Within PBE0@PBE, ordered Hf0.5Zr0.5O2 (Pc) is found to have a computed direct gap Eg,dir of 6.967 eV.

Within r2SCAN+rVV10, the AlCs6Sb3(010) surface (P2_1/m) (9.7 Å film) is found to have a computed direct gap Eg,dir of 0.471 eV.

the GaIn3PSb3(010) surface (Cm) (4.4 Å film) was studied in GAM, where its computed direct gap Eg,dir equals 1.623 eV.

Within r2SCAN+D3(BJ), the (11-20) surface of MgCd4S3Se2 (R3m) (6.3 Å film) is found to have a computed direct gap Eg,dir of 2.238 eV.